hybrid DFT (HSE06) run on In4AlP2Sb3 (Cm) finished: volume = 30 Å³/atom